Simulation summary

When one impact of a neutral 75 eV Ar atom on fluorinated (-111) facet of m-HfO<sub>2</sub> carrying 18.3 F per nm² (normal incidence, impact parameter 1.14 Å to F (1.0 Å above the top) and 1.30 Å to Hf (0.5 Å below the top), slab at 0 K) is calculated with r²SCAN+rVV10 on r²SCAN geometries (remark: not checked against measurements; a longer run might end differently; one trajectory, not a mean), the lasting energy change of the relaxed slab holding the Ar and whatever left it, at rest, relative to the untouched slab and the free projectile is 3.75 eV. We ran DD-r²SCAN on an Al-on-Zr substitution (AlZr) in ordered Hf<sub>0.5</sub>Zr<sub>0.5</sub>O<sub>2</sub> (#7) (total magnetization (μB): 1 for q = 0, 0 for q = -1) (remark: the same atoms are lower as another defect) and found that its generalised configuration coordinate offset ΔQ between the 0 and -1 charge states is 3.30 amu^½ Å and its max. atomic displacement, 0/-1 is 0.21 Å. When the band of the symmetric Ta-N stretch of NH bonded to three Ta (mixed with the skeletal bend at NH bonded to three Ta; 11 modes per cell) on θ-TaN(0001), with a full layer of NH in the places of the next N (supercell cross-section 0.9 nm²) is calculated with r²SCAN+rVV10 (remark: an idealized termination), the average length of the bonds undergoing the stretching vibration is 2.094 Å and the interatomic force constant along the bond axis, from the Cartesian Hessian is 8.3 eV/Å². When the reaction Si-H + HBr → Si-Br + H2 of one molecule with one Si-H bond in hydrogenated amorphous silicon, with 10% H (modelled as H12Si108) (at one 1.49 Å bond picked for a low transition state, with the attacked Si bonded to H at 1.49, Si at 2.37, Si at 2.42 and Si at 2.48 Å, and the leaving H to 1 Si) is calculated with r²SCAN+rVV10 (remark: a learned potential made the glass; other bonds change too; some cells of the glass have a lower form; the highest of 3 saddles; a higher saddle may lie on the way; the gap nearly closes, so one determinant may be unreliable), the ZPE of the transition state minus that of the free gas and the empty glass is -0.01 eV. When an O atom (bonded to 1 Ga at 1.83 Å and 2 Hf at 2.16 to 2.25 Å; 3.1 Å from the defect's centre; 0.8 Å into the amorphous HfO2 from the interface) at In on Hf's site (charge -1; 0.6 Å into the amorphous HfO2 from the interface) in a stack of amorphous HfO<sub>2</sub> film on amorphous InGaZn<sub>4</sub>O<sub>7</sub> is calculated with r²SCAN ΔSCF on HSE06 geometries (remark: atoms' shifts narrowly missed their lab check; one small model of the interface), the O 1s core-level shift relative to the same atom in the defect-free structure is -0.11 eV. We ran harmonic transition-state theory on RPBE//rev-vdW-DF2 on the reaction Ir(MeCp)(chd)* → Ir(chd)* + (MeCp)* on Ir(111) precovered with 5.6 NH per nm² (1.61 nm² cell, chd: 1,3-cyclohexadiene) (remark: the layer has a lower arrangement that the search missed; the search may have missed a lower arrangement of the layer; DFT didn't follow the whole path; may be too fast, as any rise to the separated fragments isn't counted) and found that its log10 of the reactive uptake coefficient at 300 °C, excluding site blocking by the layer is -26.7. We ran BEEF-vdW + harmonic transition-state theory on rescaled rev-vdW-DF2 geometries and vibrations on B penetration into Mo(111) (B areal density 1.9 nm⁻², from the energetically preferred site in the top 2.15 Å to that 2.15–4.3 Å below the surface) (remark: not checked against measurements; a host atom moved far off its site) and found that its log₁₀[k(200 °C)/s⁻¹] is -9.1, its log₁₀[k(300 °C)/s⁻¹] is -5.3 and its log₁₀[k(400 °C)/s⁻¹] is -2.7. When a PtSSe (S-Pt-Se from the bottom) on HfS<sub>2</sub> bilayer sliding from AbC AbC to AbC BcA stacking (site order bottom to top, uppercase = anion, coherently strained layers) is calculated with r²SCAN+rVV10 (remark: not checked against measurements), the interlayer binding energy (AbC AbC stacking) is 18.65 meV Å⁻², the barrier for layer sliding away from the AbC AbC registry is 27.85 meV per unit cell, the areal energy barrier to sliding, leaving the AbC AbC stacking configuration is 2.459 meV Å⁻², the sliding energy barrier from AbC BcA stacking is 8.77 meV per unit cell and the peak sliding shear stress from the AbC AbC stacking configuration is 540 MPa. We ran r2SCAN on a Ga atom (bonded to 4 O; to 5 O without the defect; 2.24 Å from the defect) at an O vacancy (charge +2; the missing O was bonded to 3 Ga; nearest metals Ga at 2.2 Å, Ga at 2.3 Å, Ga at 2.3 Å, Ga at 3.4 Å and In at 3.4 Å) in non-crystalline In-Ga oxide of metal composition In:Ga = 1:5 (remark: not checked against measurements; a learned potential made the glass; without the cell's charged background, about 0.2 eV higher per unit of positive charge; with the core hole its sign may differ) and found that its initial-state Ga 1s core-level binding energy shift relative to the Ga average in the defect-free film is 0.63 eV and its initial-state contribution to the Ga 1s binding energy shift, referenced to the same atom with no defect present is 0.72 eV. We ran G0W0@ωB97X-D3(BJ)//ωB97X-D3(BJ) on gaseous CuH(hfac) (name: (hexafluoroacetylacetonato)hydridocopper) (remark: not checked against measurements) and found that its binding energy of occupied level 13, counted from the highest, with levels of like energy grouped is 14.7 eV, its binding energy of occupied level 14, counted from the highest, with levels of like energy grouped is 15.0 eV, its binding energy of occupied level 15, counted from the highest, with levels of like energy grouped is 15.2 eV, its binding energy of occupied level 16, counted from the highest, with levels of like energy grouped is 15.2 eV, its binding energy of occupied level 17, counted from the highest, with levels of like energy grouped is 15.3 eV and its binding energy of occupied level 18, counted from the highest, with levels of like energy grouped is 15.5 eV. We ran transition-state theory on r²SCAN+rVV10 on the reaction Si-N + H2S → Si-SH + H-N of one molecule with one Si-N bond in amorphous Si<sub>2</sub>N<sub>2</sub>O network (one representative scissile bond of 1.69 Å making angles of 121° and 139° at N, first shells: 3 N and 1 O around the attacked Si, 3 Si around the leaving N) (remark: not checked against measurements; a learned potential made the glass; other bonds change too; the attacked bond doesn't fully break; no tunnelling or back reaction) and found that its log10 of the frequency factor in s⁻¹ at 900 °C, zero-point term included is 13.6. When Hf<sub>0.5</sub>Zr<sub>0.5</sub>O<sub>2</sub> (polar orthorhombic, No. 29) doped with Y and W on 12.5% and 6.25% of the cation sites respectively (unstressed, one Hf<sub>13</sub>Zr<sub>13</sub>Y<sub>4</sub>W<sub>2</sub>O<sub>64</sub> SQS, uniform polarization inversion, SA-type oxygen displacement across the cation planes, Pbcm structure on the path) is calculated with LDA (remark: the same calculation in r2SCAN+rVV10 missed its lab check; real films switch at far lower fields), the intrinsic E<sub>c</sub> from the steepest slope of the path (forward) is 20.7 MV/cm and the backward-switching intrinsic E<sub>c</sub>, from the steepest gradient of the energy–polarization path is 22.0 MV/cm. We ran RPBE//r²SCAN+rVV10 on the 4H-SiC(000-1) surface with every top C atom bearing one H, once 4.1 H/nm² have been adsorbed (0.98 nm^2 surface supercell) (remark: a rebuilt layer, which a real surface needn't reach; on the hexagonally stacked one of this polytype's two terraces; r2SCAN+rVV10 missed its lab check on level shifts) and found that its shift of the vacuum level from the unmodified surface, relative to the potential deep in the slab is 0.44 eV. We ran r²SCAN+rVV10 on the band of the antisymmetric Sn-C stretch of CH3 bonded to Sn (2 modes per cell) at the reacting site before the step O-SnMe3* + H2O → O-SnMe2(OH)* + CH4 (earlier: SnMe4 binds at O-H and loses Me as CH4) on amorphous InGaZnO<sub>4</sub> with 6.9 OH/nm² (supercell cross-section 1.2 nm²) (remark: such values missed their lab check in r2SCAN+rVV10; one small patch, and a learned potential made the glass) and found that its harmonic vibrational frequency of the band's lowest mode is 525 cm-1, its harmonic frequency ω of the band's highest-frequency mode is 543 cm-1, its harmonic frequency ω seen with the IR field perpendicular to the surface plane is 531 cm-1 and its band position (harmonic, electric vector parallel to the surface) is 539 cm-1. We ran HSE06 on the N-Al pair (NB–AlB) in h-BN (#194) (at the measured lattice, charge +1, spin 1/2, about C1 symmetry, nucleus: N with 1 N at 1.40 Å and 2 B at 1.47 to 1.52 Å, 1.4 Å from the atom with the most spin) and found that its nitrogen-14 hyperfine interaction tensor eigenvalue closest to zero is -4.80 MHz, its intermediate-magnitude principal value of the ¹⁴N hyperfine tensor is -5.25 MHz, its A(¹⁴N) principal value (largest in magnitude) is 11.6 MHz and its core polarisation term of the ¹⁴N isotropic HFCC is -4.45 MHz. We ran PBEsol on Sb_2 cluster on the clean TiC(100) surface (lowest-energy structure found, unreacted with the surface) (remark: the same calculation in r2SCAN+rVV10 missed its lab check) and found that its energy gain per atom on clustering of isolated adatoms (positive if clustering is favorable) is 0.51 eV, its binding energy of one atom to the rest of the adsorbed cluster, relative to an isolated adatom (positive if bound) is 1.03 eV and its E<sub>b</sub> = (E<sub>slab</sub> + n E<sub>atom</sub> − E<sub>cluster</sub>/slab)/n is 3.55 eV. When the cyclic fragment cyclo[C(CH<sub>3</sub>)(SiCl<sub>3</sub>)CHCHCHCH] adsorbed at the Sc/Si-terminated (010) facet of ScSi, with c < a < b is calculated with r²SCAN+rVV10//rev-vdW-DF2 (remark: the same calculation in rev-vdW-DF2 missed its lab check; some starts fell apart, so it may be short-lived), the adsorption energy E<sub>ads</sub> (negative = bound) is -1.53 eV and the energy of formation from CH<sub>4</sub>(g), SiH<sub>4</sub>(g), HCl(g) and H<sub>2</sub>(g) is 3.24 eV. We ran r²SCAN-D4//ωB97X-D3(BJ) on a protonolysis intermediate (MoO(NH<sub>2</sub>)<sub>3</sub>Cl + NH<sub>3</sub> → MoO(NH<sub>2</sub>)<sub>4</sub> + HCl, gas phase) (singlet, whose only reacting bonds are the old H-N and the new Mo-N, off the path) (remark: not checked against measurements) and found that its H − H(separated reactants) at 298 K is 18.6 kJ/mol. We ran LAK on r²SCAN geometries on hafnium-doped InAs (F-43m) with a dopant concentration of 5.6×10²⁰ atoms/cm³ (3.12% of the indium replaced) (periodically repeated neutral impurity, at the pure host's r2SCAN+rVV10 lattice constants, SOC not included) (remark: not checked against measurements; dopant states pin the Fermi level, so the carrier count is an estimate) and found that its height of the Fermi level above the conduction band bottom for rigid-band doping of the pure crystal to the same free-electron density is 0.908 eV and its N(E<sub>F</sub>) of the undoped host with rigid bands filled to the same electron concentration is 4.7e+20 per eV per cm³. We ran r²SCAN+rVV10 on polar orthorhombic (Pca21) Hf0.5Zr0.5O2 with Ba on 3.12% of the cation sites and compensating vacancies on 1.56% of the O sites ((111) film at -1% biaxial strain, one quasi-random Zr16Hf15BaO63 cell, uniform polarization reversal with the polar and spacer layers swapping roles) and found that its transition-state cell volume normalized per cation site is 33.87 Å³ and its theoretical band gap E<sub>g</sub> (at the transition state) is 4.3 eV. When the etch step (*N)2SiF2 + HF(g) + HF(g) → (*N)SiF3 + *NH + HF(g) (HF breaking the Si-N back bond, with a second HF as the proton's relay; once the site has reacted with 1 HF) on NH<sub>2</sub>/NH-terminated a-Si<sub>3</sub>N<sub>4</sub> (4.3 NH<sub>2</sub> nm⁻², 4.3 NH nm⁻²) (Si site with initial bond lengths Si-F 1.59, 1.61 Å and Si-N 1.73, 1.75 Å, breaking the 1.73 Å bond, 1.16 nm² cell) is calculated with HSE06-D3(BJ)//r²SCAN+rVV10 (remark: not checked against measurements; a better way to the gas may need less; its edge-sharing tetrahedra may be unusually reactive; one patch of a glass that a learned potential made; one site of one small amorphous model; the surface is metastable, as it has a lower form), the desorption energy E<sub>des</sub> of the volatile product is 0.72 eV. When α-quartz SiO2(10-10) with 7.6 vicinal silanols per nm², after replacing 2.3 OH per nm² by F (1.31 nm² cell) is calculated with HSE06//r²SCAN+rVV10, the valence band edge of the top half of the slab, referenced to the vacuum level is -9.27 eV and the lowest unoccupied state in the upper half of the slab, referenced to the vacuum level is -1.33 eV. We ran ωB97M-V//ωB97X-D3(BJ) on gaseous Pd(OH)(Me-amd) (name: (N,N'-dimethylacetamidinato)(hydroxo)palladium) (remark: not checked against measurements) and found that its IE_v is 7.99 eV, its adiabatic IE is 7.57 eV, its VEA is 0.54 eV, its AEA is 1.45 eV and its vertical photodetachment energy of the anion is 2.57 eV. We ran HSE06-D3(BJ)//r²SCAN+rVV10 on the reaction PH3(g) → PH2* + H* (dissociative adsorption; PH2 goes to the Al atom and H to the N atom) at two bonded surface atoms (bare Al and bare N) on bare AlN (11-20) surface (slab area 1.07 nm² per cell) (remark: r2SCAN+rVV10 missed its lab check on barriers) and found that its energy barrier relative to the adsorbed reactants is 1.20 eV, its ΔE‡ relative to separated reactants is 0.03 eV and its activation energy of the backward reaction is 1.59 eV. We ran HSE06 on the Y-N pair (YZr–NO) in monoclinic ZrO<sub>2</sub> (#14) (ground-state structure at each charge state q) (remark: the supercell may bias an open shell's anisotropy; not checked against measurements) and found that its change in defect formation energy at -1.5% volumetric strain under hydrostatic deformation, charge state +1, Fermi level at the VBM is 172 meV, its change in defect formation energy at +1.5% volumetric strain under hydrostatic deformation, charge state +1, Fermi level at the VBM is -171 meV, its formation energy at -2% (001) biaxial strain relative to the unstrained crystal, charge state +1, Fermi level at the valence band maximum is 259 meV, its formation energy at +2% (001) biaxial strain relative to the unstrained crystal, charge state +1, Fermi level at the valence band maximum is -358 meV, its change in defect formation energy at -1% strain under uniaxial stress along [100], charge state +1, Fermi level at the VBM is 72 meV and its change in defect formation energy at +1% strain under uniaxial stress along [100], charge state +1, Fermi level at the VBM is -76 meV. When an O atom (bonded to 2 Si at 1.64 to 1.76 Å and 1 Ti at 2.17 Å; 3.0 Å from the defect's centre; 2.1 Å into the amorphous SiO2 from the electrode's outer plane) at H on O's site (2.0 Å into the amorphous SiO2 from the electrode's outer plane) in a stack of amorphous SiO2 between TiN(001) electrodes with 1.7 more O per nm² is calculated with PBEsol ΔSCF on r²SCAN geometries (remark: atoms' shifts narrowly missed their lab check; one small model of the interface; the oxide's binding energies are probably too high), the O 1s core-electron binding energy (CEBE) from the Fermi level, with one-line calibration to experiment is 532.65 eV. We ran r2SCAN on an In atom (bonded to 6 O; 3.38 Å from the defect) at an O vacancy holding two H (charge 0; as two H on metals; the missing O was bonded to 3 In and 1 Ga; nearest metals In at 1.9 Å, In at 2.1 Å, Ga at 2.4 Å, In at 2.5 Å and In at 3.9 Å) in non-crystalline In-Ga oxide of metal composition In:Ga = 1:1 (remark: not checked against measurements; a learned potential made the glass; with the core hole its sign may differ) and found that its initial-state In 1s core-level binding energy shift relative to the In average in the defect-free film is -0.28 eV and its initial-state contribution to the In 1s binding energy shift, referenced to the same atom with no defect present is 0.25 eV. We ran DD-RSH-CAM on W on In's site in InAlP2 (P-4m2) (remark: spin-orbit coupling matters here, and is left out; less sure for a partly filled d or f shell; a charge may not be stable) and found that its (+2/+1) level relative to the valence band maximum is 0.11 eV and its (+2/+1) level's depth below the conduction band minimum is 2.26 eV. We ran TASK on r²SCAN geometries on Mg-doped BAs (F-43m, 3.12% of B sites substituted, 1.1×10²¹ cm⁻³) (without spin-orbit coupling, periodic arrangement of neutral dopant atoms, undoped bulk r2SCAN cell dimensions) (remark: not checked against measurements; the mass is rough, as the band is strongly mixed) and found that its ratio of doped to pristine band group velocity at the Fermi level, with supercell folding corrected for is 0.87. When Ge diffusing by the vacancy mechanism in Al<sub>3</sub>Ni<sub>2</sub> (#164) (starting from Ge_Ni + V_Ni, lowest-energy pair with Ge moved to the Al site) is calculated with PBEsol on r²SCAN geometries (remark: not checked against measurements; the host rearranges differently round the pair and the lone vacancy), the solute–vacancy binding energy (positive = attractive) is 0.21 eV. We ran HSE06 on a (V_O + 2H) defect near the interface of Al<sub>2</sub>O<sub>3</sub> with the In<sub>0.5</sub>Ga<sub>0.5</sub>As(110) substrate (in a-Al<sub>2</sub>O<sub>3</sub>, 0.3 Å from In<sub>0.5</sub>Ga<sub>0.5</sub>As/Al<sub>2</sub>O<sub>3</sub> interface 1 at the top In<sub>0.5</sub>Ga<sub>0.5</sub>As(110) surface) (remark: one site in one model; shallow levels aren't counted; includes a wider rearrangement of the stack) and found that its stable charge state across the In<sub>0.5</sub>Ga<sub>0.5</sub>As band gap is 2 e. We ran ωB97M-V/SMD//B3LYP-D4 on aqueous F⁻ etching of the Si-N bond in the SiF<sub>2</sub>-NH segment of the cyclic silicon nitride model cluster SiF<sub>2</sub>NH(SiH<sub>2</sub>NH) (plus 3 explicit H2O, etchant conc. 1 M, proceeding associatively) (remark: this method missed its lab check) and found that its ΔG<sub>PC</sub> relative to isolated reactants (T = 25 °C) is -119.5 kJ/mol.